Sc4AsTe3 in I4/mmm, iodine incorporated on the tellurium sublattice (ITe) (site 1 of 2), 1/12 substitution by vdW-DF3-opt2 -> electronic density of states near the Fermi level (within about 0.4 eV) 0.663 states/eV per atom
RaCuB2O5 in C2 by hybrid DFT (HSE06) (remark: doubtful) -> calculated maximum gap around the Fermi energy 3.877 eV
SrNi4SbAs2 in P4/mmm by vdW-DF-cx -> electronic density of states near the Fermi level (within about 0.4 eV) 0.778 states/eV per atom
hafnium vanadium tin sulfide HfVSnS6 in Cm, sheet, thickness 1 layer by HSE06+D3(BJ) -> highest spin moment of any atom 1.093 Bohr magnetons
Nb4WMo5 intermetallic in P4/mmm, neutral molybdenum vacancy (VMo) (site 1 of 3), 40-atom cell, chemical potentials of the pure elements by DFT (r2SCAN) -> E_form 3.07 eV
Sc3Pd2 intermetallic in P4/mmm, (110)-oriented surface, d_slab = 4.6 Å by DFT (PBEsol) -> specific surface energy 1.23 J/m^2
Mg2AgInTe4 in I-42m, Cd substituting for In, 1 in 5 by DFT-LDA -> calculated maximum gap around the Fermi energy 0.905 eV, calculated energy gap between occupied and unoccupied states 0.000 eV
MgIn2GeN4 in I-42m, Cu substituting for Mg, 1 in 5 by DFT (PBEsol) -> M_tot per cell 1 Bohr magnetons, highest spin moment of any atom 0.444 Bohr magnetons